First-principles data

RuMn (R3̄m, #166)
functional: DFT-r2SCAN
remark: not the ground state; doubtful
electronic DOS in a window of about ±0.2 eV centered on the Fermi energy: 1.452 states/eV per atom
mean Fermi speed: 3.409 10⁵ m/s

NaHS (I4/m), +1.2% biaxial strain in the (001) plane
functional: DFT-r2SCAN
perpendicular strain ε_⊥ along the (001) normal: -0.136 %

HgAlInSe₄ (I4̄, #82)
functional: DFT-HSE06
calculated electronic band gap: 1.84 eV

AlPS₂TeSe (P1, #1), 1/1 superlattice
functional: PET-OMAD-S (machine-learned potential)
Hill-averaged shear modulus G_H: 11.85 GPa
Young's modulus (Voigt–Reuss–Hill average): 29.43 GPa
maximum zone-centre vibrational frequency of the computational cell: 498.5 cm^-1
ν_VRH: 0.242
longitudinal wave speed c_L in a polycrystal: 3.119 km/s
speed of sound (shear waves, polycrystal): 1.820 km/s

Sr₂CdBi₂ (Cmc2₁, #36), using the Sr₂MgBi₂ cell parameters
functional: DFT-r2SCAN
mean distance to the closest neighbouring atom: 3.139 angstrom
mean distance between the cadmium site and the 4 closest atoms: 3.021 angstrom

ordered CdS₀.₄Te₀.₆ (I4̄m2, #119)
functional: DFT-PBEsol
compression modulus: 48 GPa

MgBeGe₂P₄ (I4̄, #82), biaxially strained by -1.2% in the (001) plane
functional: DFT-r2SCAN
lowest q = 0 optical phonon frequency ν_opt (minus sign if imaginary): 122.3 cm^-1
direction-averaged optical dielectric constant: 9.238
orientationally averaged refractive index in the long-wavelength limit: 3.039

CsRbLi₂Hg₂S₄ (Cmm2, #35)
functional: r²SCAN+D3(BJ)-ATM
direction-averaged optical dielectric constant: 4.061
orientationally averaged refractive index in the long-wavelength limit: 2.015